Computed values

monoclinic As2Se3 (space group P21/c, no. 14), beryllium atom occupying an arsenic lattice site, 4e position, CN = 3 (Se), average neighbour distance 2.42 Å by DD-RSH-CAM → shortest Be–Se bond length, q = +1 2.15 angstrom, Be off-site displacement, q = +1 1.42 angstrom, shortest Be–Se bond length, q = -1 2.13 angstrom, Be off-site displacement, q = -1 1.02 angstrom